Relaxed structures from a DFT study of Nb on Si's site in SiC (P63mc)

They can include metastable forms and reference structures, such as a clean host or a free molecule. Learned potentials proposed many of the starting structures, and made any amorphous part.

A periodic cell (C200NbSi199, charge -1, net moment 2 μB), relaxed in r2SCAN:
400
Lattice="15.3893 0 0 -7.6947 13.3275 0 0 0 20.1545" pbc="T T T"
Si -0.002 0.001 0
Si 9.234 0.001 0
Si 12.311 0.001 -0.001
Si -1.54 2.666 -0.001
Si 1.536 2.666 -0.002
Si 4.616 2.665 0.002
Si 7.697 2.666 -0.002
Si 10.772 2.666 -0.001
Si -3.078 5.33 0
Si -0.002 5.329 -0.002
Si 3.077 5.331 0.001
Si 6.156 5.331 0.002
Si 9.234 5.329 -0.002
Si 1.538 7.997 0.002
Si 4.616 7.998 0.002
Si 7.695 7.997 0.002
Si -3.078 10.662 0.042
Si 3.078 10.665 -0.002
Si 6.154 10.665 -0.002
C -0.002 0.001 1.888
C 3.062 0.014 1.869
C 6.17 0.014 1.869
C 9.234 0.001 1.888
C 12.311 0.001 1.887
C 1.534 2.669 1.884
C 4.616 2.667 1.891
C 7.699 2.669 1.884
C 10.773 2.665 1.887
C 13.849 2.665 1.887
C -3.078 5.33 1.888
C 0 5.326 1.884
C 3.077 5.331 1.889
C 6.156 5.331 1.889
C 9.233 5.326 1.884
C -1.535 7.977 1.869
C 1.539 7.996 1.891
C 4.616 7.997 1.889
C 7.693 7.996 1.891
C 10.767 7.977 1.869
C 0.019 10.669 1.869
C 3.082 10.665 1.884
C 6.15 10.665 1.884
C 9.213 10.669 1.869
C -3.078 10.662 1.967
Si -0.001 1.777 2.519
Si 3.07 1.784 2.521
Si 6.162 1.784 2.521
Si 9.234 1.777 2.519
Si 12.311 1.777 2.519
Si -1.54 4.442 2.519
Si 1.536 4.442 2.52
Si 4.616 4.443 2.521
Si 7.696 4.442 2.52
Si 10.772 4.442 2.519
Si -3.078 7.113 2.518
Si 0.001 7.099 2.521
Si 3.077 7.108 2.521
Si 6.155 7.108 2.521
Si 9.231 7.099 2.521
Si -4.672 9.742 2.517
Si -1.485 9.742 2.517
Si 1.548 9.777 2.521
Si 4.616 9.776 2.52
Si 7.685 9.777 2.521
Si -6.152 12.437 2.518
Si -0.004 12.437 2.518
Si 3.077 12.44 2.519
Si 6.155 12.44 2.519
Si -3.078 12.503 2.516
C -4.847 9.641 4.342
C -1.31 9.641 4.342
C -3.078 12.705 4.342
C -0.004 1.779 4.415
C 3.053 1.821 4.414
C 6.18 1.821 4.414
C 9.236 1.779 4.415
C 12.311 1.777 4.415
C -1.54 4.439 4.415
C 1.539 4.443 4.414
C 4.616 4.449 4.415
C 7.693 4.443 4.414
C 10.772 4.439 4.415
C -3.078 7.111 4.415
C 0.025 7.065 4.414
C 3.082 7.106 4.415
C 6.15 7.106 4.415
C 9.208 7.065 4.414
C 1.588 9.773 4.414
C 4.616 9.773 4.414
C 7.644 9.773 4.414
C -6.154 12.438 4.415
C -0.003 12.438 4.414
C 3.08 12.441 4.415
C 6.152 12.441 4.415
Nb -3.079 10.662 4.776
Si 0.001 0 5.038
Si 3.066 0.05 5.042
Si 9.232 0 5.038
Si 12.311 0.002 5.038
Si 6.167 0.05 5.042
Si 1.529 2.68 5.04
Si 4.616 2.673 5.035
Si 7.703 2.68 5.04
Si 10.774 2.665 5.038
Si 13.848 2.665 5.038
Si -3.078 5.333 5.038
Si 0.007 5.317 5.04
Si 3.077 5.331 5.037
Si 6.155 5.331 5.037
Si 9.225 5.317 5.04
Si -1.502 7.962 5.042
Si 1.544 7.993 5.035
Si 4.616 7.997 5.037
Si 7.688 7.993 5.035
Si 10.735 7.962 5.042
Si 0.048 10.648 5.042
Si 9.184 10.648 5.042
Si 3.094 10.663 5.04
Si 6.138 10.663 5.04
C -0.002 0.001 6.93
C 3.073 0.007 6.932
C 6.159 0.007 6.932
C 9.234 0.001 6.93
C 12.311 0.001 6.929
C -1.54 2.665 6.929
C 1.534 2.668 6.932
C 4.616 2.667 6.927
C 7.698 2.668 6.932
C 10.773 2.665 6.929
C -3.078 5.33 6.93
C -0.001 5.327 6.932
C 3.077 5.331 6.928
C 6.156 5.331 6.928
C 9.233 5.327 6.932
C -1.536 7.99 6.932
C 1.54 7.996 6.927
C 4.616 7.997 6.928
C 7.693 7.996 6.927
C 10.768 7.99 6.932
C 0.007 10.663 6.932
C 3.081 10.665 6.932
C 6.151 10.665 6.932
C 9.225 10.663 6.932
C -3.078 10.662 6.99
Si -3.078 8.9 7.55
Si -4.604 11.543 7.55
Si -1.552 11.543 7.55
Si 1.539 0.889 7.561
Si 4.616 0.886 7.556
Si 7.694 0.889 7.561
Si 10.772 0.889 7.558
Si 13.85 0.889 7.558
Si -0.001 3.554 7.562
Si 3.077 3.553 7.556
Si 6.156 3.553 7.556
Si 9.234 3.554 7.562
Si 12.311 3.555 7.558
Si -1.539 6.22 7.561
Si 1.537 6.22 7.556
Si 4.616 6.22 7.556
Si 7.695 6.22 7.556
Si 10.772 6.22 7.561
Si -0.003 8.887 7.556
Si 3.077 8.886 7.556
Si 6.156 8.886 7.556
Si 9.235 8.887 7.556
Si 1.538 11.55 7.561
Si 4.616 11.552 7.562
Si 7.694 11.55 7.561
C 1.536 0.891 9.458
C 4.616 0.888 9.456
C 7.697 0.891 9.458
C 10.773 0.889 9.456
C 13.849 0.889 9.456
C -0.001 3.554 9.458
C 3.077 3.554 9.455
C 6.155 3.554 9.455
C 9.234 3.554 9.458
C 12.311 3.554 9.456
C -1.539 6.217 9.458
C 1.538 6.22 9.455
C 4.616 6.22 9.453
C 7.694 6.22 9.455
C 10.771 6.217 9.458
C -3.078 8.875 9.462
C -0.001 8.886 9.456
C 3.077 8.886 9.455
C 6.155 8.886 9.455
C 9.234 8.886 9.456
C -4.627 11.556 9.462
C -1.53 11.556 9.462
C 1.541 11.552 9.458
C 4.616 11.552 9.458
C 7.691 11.552 9.458
Si -0.001 0.001 10.078
Si 9.233 0 10.078
Si 12.311 0.001 10.077
Si -1.54 2.666 10.077
Si 1.538 2.665 10.077
Si 4.616 2.663 10.076
Si 7.694 2.665 10.077
Si 10.772 2.666 10.077
Si -3.078 5.331 10.078
Si -0.001 5.331 10.077
Si 3.077 5.331 10.075
Si 6.155 5.331 10.075
Si 9.234 5.331 10.077
Si -4.614 7.997 10.077
Si -1.542 7.997 10.077
Si 1.536 7.998 10.076
Si 4.616 7.997 10.075
Si 7.696 7.998 10.076
Si -6.155 10.665 10.077
Si -3.078 10.662 10.064
Si -0.002 10.665 10.077
Si 3.077 10.663 10.077
Si 6.155 10.663 10.077
Si -4.619 13.326 10.077
Si -1.538 13.326 10.077
C -0.001 0 11.968
C 3.077 0.002 11.97
C 6.155 0.002 11.97
C 9.233 0.001 11.968
C 12.311 0.001 11.967
C -1.54 2.666 11.967
C 1.539 2.666 11.968
C 4.616 2.666 11.967
C 7.694 2.666 11.968
C 10.772 2.666 11.967
C -3.078 5.331 11.968
C 0 5.332 11.968
C 3.078 5.332 11.966
C 6.155 5.332 11.966
C 9.232 5.332 11.968
C -1.538 7.996 11.97
C 1.539 7.997 11.967
C 4.616 7.997 11.966
C 7.694 7.997 11.967
C 10.771 7.996 11.97
C -3.078 10.662 11.964
C 0.001 10.662 11.97
C 3.077 10.662 11.968
C 6.155 10.662 11.968
C 9.232 10.662 11.97
Si 0 1.777 12.596
Si 3.078 1.777 12.598
Si 6.155 1.777 12.598
Si 9.233 1.778 12.596
Si 12.311 1.777 12.597
Si -1.539 4.443 12.596
Si 1.539 4.443 12.596
Si 4.616 4.443 12.596
Si 7.694 4.443 12.596
Si 10.772 4.443 12.596
Si -3.078 7.11 12.597
Si -0.001 7.109 12.598
Si 3.077 7.109 12.596
Si 6.155 7.109 12.596
Si 9.233 7.109 12.598
Si -4.616 9.775 12.595
Si -1.541 9.775 12.595
Si 1.538 9.774 12.598
Si 4.616 9.773 12.596
Si 7.695 9.774 12.598
Si -6.155 12.439 12.597
Si -3.078 12.438 12.595
Si -0.002 12.439 12.597
Si 3.077 12.439 12.596
Si 6.155 12.439 12.596
C 0 1.778 14.492
C 3.078 1.777 14.494
C 6.155 1.777 14.494
C 9.233 1.778 14.492
C 12.311 1.777 14.492
C -1.539 4.443 14.492
C 1.539 4.443 14.492
C 4.616 4.443 14.492
C 7.693 4.443 14.492
C 10.771 4.443 14.492
C -3.078 7.108 14.493
C 0 7.109 14.494
C 3.078 7.108 14.492
C 6.155 7.108 14.492
C 9.233 7.109 14.494
C -4.617 9.774 14.494
C -1.54 9.774 14.494
C 1.538 9.774 14.494
C 4.616 9.773 14.492
C 7.694 9.774 14.494
C -6.156 12.439 14.493
C -3.078 12.439 14.494
C 0 12.44 14.493
C 3.078 12.439 14.492
C 6.155 12.439 14.492
Si -0.001 0 15.114
Si 3.078 -0.001 15.117
Si 6.155 -0.001 15.117
Si 9.233 0.001 15.114
Si 12.311 0 15.115
Si -1.539 2.666 15.115
Si 1.539 2.666 15.115
Si 4.616 2.666 15.116
Si 7.694 2.666 15.115
Si 10.772 2.666 15.115
Si -3.078 5.331 15.114
Si 0 5.332 15.115
Si 3.078 5.332 15.116
Si 6.155 5.332 15.116
Si 9.232 5.332 15.115
Si -4.617 7.998 15.117
Si -1.54 7.998 15.117
Si 1.539 7.997 15.116
Si 4.616 7.997 15.116
Si 7.694 7.997 15.116
Si -6.155 10.663 15.117
Si -3.078 10.662 15.117
Si -0.002 10.663 15.117
Si 3.078 10.662 15.115
Si 6.155 10.662 15.115
C -0.002 0.001 17.001
C 3.077 -0.001 17.007
C 6.155 -0.001 17.007
C 9.234 0.001 17.001
C 12.311 0.001 17.003
C -1.54 2.666 17.003
C 1.538 2.667 17.002
C 4.616 2.666 17.004
C 7.694 2.667 17.003
C 10.772 2.666 17.003
C -3.078 5.33 17.001
C 0 5.331 17.003
C 3.077 5.331 17.005
C 6.155 5.331 17.005
C 9.232 5.331 17.003
C -4.616 7.997 17.007
C -1.541 7.998 17.007
C 1.539 7.997 17.004
C 4.616 7.997 17.005
C 7.694 7.997 17.004
C -6.155 10.663 17.007
C -3.078 10.662 17.007
C -0.002 10.663 17.007
C 3.078 10.662 17.002
C 6.155 10.662 17.003
Si 1.537 0.889 17.633
Si 4.616 0.89 17.636
Si 7.696 0.889 17.633
Si 10.772 0.889 17.634
Si 13.85 0.889 17.634
Si -0.001 3.554 17.634
Si 3.077 3.554 17.636
Si 6.155 3.554 17.636
Si 9.233 3.554 17.634
Si 12.311 3.554 17.635
Si -1.54 6.218 17.633
Si 1.538 6.22 17.636
Si 4.616 6.22 17.637
Si 7.694 6.22 17.636
Si 10.772 6.218 17.633
Si -3.078 8.889 17.643
Si 0 8.885 17.636
Si 3.077 8.886 17.636
Si 6.155 8.886 17.636
Si 9.232 8.885 17.636
Si -4.614 11.549 17.643
Si -1.543 11.549 17.643
Si 1.54 11.552 17.633
Si 4.616 11.551 17.634
Si 7.693 11.552 17.633
C 1.534 0.891 19.523
C 4.616 0.89 19.528
C 7.699 0.891 19.523
C 10.773 0.889 19.529
C 13.849 0.889 19.529
C -0.002 3.554 19.527
C 3.077 3.554 19.531
C 6.156 3.554 19.531
C 9.234 3.554 19.527
C 12.311 3.553 19.529
C -1.54 6.215 19.523
C 1.538 6.22 19.531
C 4.616 6.22 19.532
C 7.694 6.22 19.531
C 10.772 6.215 19.523
C -3.078 8.889 19.542
C 0.001 8.885 19.528
C 3.077 8.886 19.531
C 6.155 8.886 19.531
C 9.232 8.885 19.528
C -4.614 11.549 19.542
C -1.543 11.549 19.542
C 1.542 11.554 19.523
C 4.616 11.552 19.527
C 7.69 11.554 19.523
Si 3.071 0.005 20.15
Si 6.161 0.005 20.15
Si -1.538 7.989 20.15
Si 10.771 7.989 20.15
Si 0.007 10.665 20.15
Si 9.226 10.665 20.15
